Calculations on a (001)-oriented Ba2PdSr surface [Immm, #71] with r²SCAN yield a surface energy of 0.2 J/m².

Calculations on Al2In3Sr3 [Cmcm, #63] with r²SCAN yield a volume of 29 Å³ per atom.

With r2SCAN+rVV10, we obtain for BaAg2SiSe4 [I-42m] a volume of 26 Å³ per atom.

With HSE06, we obtain for ClMoO4Tb [C2/m, #12] (remark: 4f levels left out) a calculated band gap of 3.8 eV.

Calculations on ErTl7 [P4/mmm, #123] with r2SCAN+rVV10 yield a density of 12.15 g/cm³, an energy above competing phases of 56 meV/atom and a states at Fermi level of 0.45 per eV per atom.

Calculations on a (10-1)-oriented CoGe2Nd2 surface [C2/m, #12] (NSP calculation) with PBEsol yield a surface energy of 1.3 J/m².

With HSE06, we obtain for Bi15GaLa16O48 [R3, #146] an energy of formation of -2.3 eV per atom.

Calculations on NdCoAsH [P4/nmm] with r²SCAN (remark: 4f moments left out; the magnetic order is undecided) yield a largest atomic moment of 0.93 μB, a magnetisation of 0.17 T, a size of the spin polarisation at Fermi level of 9 % and a lead of parallel spins over the best other order of 2 meV per magnetic atom.

With the study of a defect (r2SCAN, against HSE06's band edges), we obtain for a fluorine interstitial defect (F_i) in rocksalt OZn [Fm-3m, #225] a defect's formation energy in mid-gap, under the growth that favours it of 2.90 eV and an interstitial's formation energy in mid-gap, from its element of 0.00 eV.

Calculations on C8GeMg7O24 [R-3, #148] (NSP calculation) with r2SCAN+U yield a density of 3.12 g/cm³.

Calculations on Cd3W(H2PO3)8·4H2O [P1] with r2SCAN+rVV10 yield a volume of 10 Å³ per atom.

With HSE06, we obtain for CaN2Zr [R-3m, #166] a scattering efficiency of the strongest Raman line above 50 cm⁻¹ in HSE06 of 501.9 10⁻⁹ per cm and steradian, a scattering efficiency of all the Raman lines above 50 cm⁻¹, longitudinal ones aside, in HSE06 of 844.8 10⁻⁹ per cm and steradian, a share of the strongest Raman line in the spectrum's area, in HSE06 of 59 % and a highest vibration at Γ, without the longitudinal shift, in HSE06 of 625 cm⁻¹.

With r²SCAN, we obtain for Ga3La2Pd4 [Cmce, #64] a net moment of 0.0 μB per atom.

With DD-r2SCANH with spin-orbit coupling, we obtain for N3TaZn2 [Cmc21, #36] an excess of the least direct gap over the band gap by DD-r2SCANH of 0.07 eV.

Calculations on PbSe3Te [P21/c, #14] with r2SCAN+rVV10 yield a volume of 30 Å³ per atom.

With r²SCAN, we obtain for a (201)-oriented GeNdPd2 surface [Pnma, #62] an adsorption energy of whole H2S in r2SCAN of -0.75 eV.